DFT results

According to DFT (PBEsol), NbRb<sub>3</sub>SeTe<sub>3</sub> in R3m, No. 160 has an atomic volume of 40 Å3/atom. At the DFT (PBEsol) level, TiCo4Al3 in I4/mmm (at 9 GPa) shows an atomic volume of 11 Å3/atom. At the SevenNet-l3i5 (machine-learned potential) level, CdPd<sub>2</sub>Sc in Fm-3m, No. 225 shows an atomic volume of 18 Å3/atom. At the MACE-MPA-0 (machine-learned potential) level, Al<sub>2</sub>Co<sub>3</sub>Ni in Cm, No. 8 shows an atomic volume of 12 Å3/atom.